formula & system & theory & remark & abs(E$_{domain}$ 1 − E$_{domain}$ 2) of the defect [eV] \\
\hline
Sr in place of Hf at the head-to-tail 90° domain wall on (011) in polar orthorhombic (Pca21) HfO2 & a twin that exchanges b and c, by the operation (a,c,b), charge -2, defect at (0, 0, 0) of the non-polar parent's cell, one defect per 74 Å² of wall & r²SCAN on r²SCAN+rVV10 geometries & not checked against measurements; the periodic cell distorts the wall's potential step; uncorrected for its images' field, which can attract the wall & 0.000 \\
Y in place of Hf at the 180° domain wall on (010) in polar orthorhombic (Pca21) HfO2 & with the tetragonal pattern kept and the polar layers in register, at -2% biaxial strain across the polar axis, charge -1, defect at (0, 0, 0) of the non-polar parent's cell, one defect per 52 Å² of wall & HSE06 on r²SCAN+rVV10 geometries & not checked against measurements; uncorrected for its images' field, which can attract the wall & 0.001 \\
ferroelectric Pca21 HfO$_2$ with the Al_Hf–V_O pair at a head-to-tail 90° (011) domain wall & a twin that exchanges b and c, by the operation (a,c,b), charge +1, defect at (0.5, 0, 0.5) and (0.25, -0.25, 0.75) of the non-polar parent's cell, 3-fold O site, one defect per 74 Å² of wall & PBEsol on r²SCAN+rVV10 geometries & not checked against measurements; the periodic cell distorts the wall's potential step; uncorrected for its images' field, which can attract the wall & 0.894 \\
substitutional aluminum at the Hf site in the 180° polarization domain wall lying on (010) in Pca2_1 Hf$_{0.5}$Zr$_{0.5}$O$_2$ & tetragonal pattern kept, polar layers in register, cations ordered in planes alternating along c, -2% biaxial strain across the polar axis, charge -1, defect at (0, 0, 0) of the non-polar parent cell, one defect per 53 Å² of wall & LDA on r²SCAN+rVV10 geometries & not checked against measurements; uncorrected for its images' field, which can attract the wall & 0.040 \\
Fe in place of Ti paired with a vacancy of O at the 180° domain wall on (110) in tetragonal PbTiO3 & with a and b clamped to SrTiO3, charge +1, defect at (0.5, 0.5, 0.5) and (0.5, 0.5, 0) of the non-polar parent's cell, one defect per 91 Å² of wall & r²SCAN+rVV10 & not checked against measurements; uncorrected for its images' field, which can attract the wall & 0.317 \\